* Fe8Al in R-3: r2SCAN meta-GGA net magnetic moment μ 2.25 μ_B/atom
* Ni$_{12}$Fe$_3$Ge in P4/mmm: r2SCAN meta-GGA (remark: the magnetic order is undecided) net magnetic moment μ 1.06 μ_B/atom
* zincblende CdSe: HSE06+D3 net magnetic moment μ 0.00 μ_B/atom
* CdZrP$_2$O$_8$ in C2/m: HSE06 hybrid DFT net magnetic moment μ 0.00 μ_B/atom